{"compound": "1 ML H(fcc)/Ru(0001)", "system": "C atom (in a molecule with no bond to the surface; bonded to 3 H and Si; one of 3 alike) of intact adsorbed SiMe3(NEt2), at a coverage of 0.99/nm²", "method": "RPBE ΔSCF on r2SCAN+rVV10 geometries", "remark": "not checked against measurements; at best metastable, as a reacted form is lower; the hole is probably overscreened in this small cell; a charge-transfer final state, so the main line may lie higher", "core-level C 1s binding-energy shift (relative to C bonded to 3 H and Si in gaseous SiMe3(NEt2), after adding the adsorbate-free surface's work function) [eV]": -0.24}
{"compound": "hydroxylated bixbyite In2O3(111) substrate with 3.4 × 10¹⁴ bridging OH groups/cm²", "system": "C atom (in C2F3O2; bonded to 2 O and C) of the adsorbed product of the step OH* + CF3COOH → O2CCF3* + H2O, at a coverage of 0.56/nm²", "method": "PBEsol ΔSCF on r2SCAN+rVV10 geometries", "remark": "not checked against measurements; the product may have lower forms; less sure, as electrons probably drifted into a level that the hole pulls down", "BE(C 1s) − BE(C 1s, C bonded to 2 O and C in CF3COOH gas) [eV]": -3.07}